When the Cmcm Hf3AlN(001)/Pnma SrZrO3(001) interface is calculated with r2SCAN+rVV10 with HSE06 band edges (remark: this method failed a lab check: a barrier's change between two metals on one substrate), the φ_Bn is 0.760 eV and the φ_Bp is 4.54 eV.
We ran r2SCAN+rVV10 on 1L-BiTeI/1L-antimonene (remark: unreliable, as it has next to no gap) and found that its areal binding energy is 11.0 meV/Å^2, its vdW gap width is 3.73 Å and its interface dipole potential step is 0.0183 eV.
When GaAs0.875P0.125/Si0.125Ge0.875 on GaAs0.25P0.75(110) is calculated with HSE06 + SOC (remark: this method failed a lab check: barrier for electrons), the electron barrier from GaAs0.875P0.125 into Si0.125Ge0.875 is -0.361 eV.
We ran r2SCAN+rVV10 on C2/m MgV2O6(001) on Fm-3m ThO2(110) and found that its work of interfacial separation is 0.978 J/m², its closest atomic contact across the interface is 1.80 Å and its interfacial dipole energy is 2.17 eV.